DFT results

r2SCAN predicts that NiSi64 in P-43m has an energy above hull (E_hull) of 30 meV atom⁻¹, a cohesive energy of 4.65 eV atom⁻¹ and a ρ of 2.39 g cm⁻³.
r2SCAN predicts that CaHfPt2 intermetallic in P4/mmm has an abs. cross section per particle volume (small sphere in water, 400–700 nm) of 29 μm²/μm³ and an abs. cross section per particle volume (small sphere in water, 700–1350 nm) of 5.4 μm²/μm³.